Calculated properties

r²SCAN gives model 3 of the (Si2O)≡Si• dangling bond near the Si(001)/SiO$_2$ interface (0.7 Å into the Si from interface 2, total charge 0, reaction: Si• + HF → Si-F + H) (remark: one path at one site in one model; not checked against measurements) a ΔE$_{rxn}$ (separated reactants → separated products) of 0.16 eV. LC-ωPBE gives a Ge dangling bond backed by two Si and one Ge near the interface of SiO$_2$ on relaxed Si$_{0.75}$Ge$_{0.25}$(001) (1.4 Å into the Si0.75Ge0.25 from interface 1, total charge 0, reaction: Ge• + HF → Ge-F + H) (remark: one path at one site in one model; not checked against measurements) a ΔE$_{rxn}$ (separated reactants → separated products) of 1.29 eV. r²SCAN predicts that a near-interface N dangling bond with three Ga back bonds for Si$_3$N$_4$ on polar-oriented GaN (0.9 Å into the GaN from interface 2, the N face, (000-1), of GaN against Si3N4, total charge 0, reaction: N• + H2 → N-H + H) (remark: one path at one site in one model; an end point may not be fully relaxed; not checked against measurements) has a ΔE$_{rxn}$ (separated reactants → separated products) of -0.16 eV. LC-ωPBE gives Si dangling bond back-bonded to two Si and one O near the HfO$_2$/Si(001) interface (0.4 Å into the Si from interface 1, the upper (001) face of Si against HfO2, total charge 0, reaction: Si• + HF → Si-F + H) (remark: one path at one site in one model; an end point may not be fully relaxed; not checked against measurements) a ΔE$_{rxn}$ (separated reactants → separated products) of -0.33 eV. HISS gives Ge dangling bond back-bonded to two Ge and one O near the Al$_2$O$_3$/Ge(001) interface (0.9 Å into the Ge from interface 1, the upper (001) face of Ge against Al2O3, total charge 0, reaction: Ge• + HF → Ge-F + H) (remark: one path at one site in one model; not checked against measurements) a ΔE$_{rxn}$ (separated reactants → separated products) of 0.85 eV. HSE06 gives a Si dangling bond (backed by three Si, a centre of the Pb family) near the interface of HfO2/SiO2 on Si(110) (0.6 Å into the Si from interface 4, the lower (110) face of Si against SiO2, total charge 0, reaction: Si• + H2 → Si-H + H) (remark: one path at one site in one model; this method missed its lab check) a ΔE$_{rxn}$ (separated reactants → separated products) of 1.10 eV. r²SCAN predicts that a near-interface Si dangling-bond defect (two Ge neighbors, one Si neighbor) in HfO$_2$/SiO$_2$/strained Si$_{0.75}$Ge$_{0.25}$(001) (lattice-matched in plane to Si) (0.6 Å into the Si0.75Ge0.25 from interface 4, the lower (001) face of Si0.75Ge0.25 against SiO2, total charge 0, reaction: Si• + HCl → Si-Cl + H) (remark: one path at one site in one model; not checked against measurements) has a ΔE$_{rxn}$ (separated reactants → separated products) of 1.37 eV. HISS gives a Ge dangling bond (backed by three Ge) near the interface of GeO2 on Ge(110) (0.8 Å into the Ge from interface 2, total charge 0, reaction: Ge• + H2 → Ge-H + H) (remark: one path at one site in one model; not checked against measurements) a ΔE$_{rxn}$ (separated reactants → separated products) of 1.37 eV.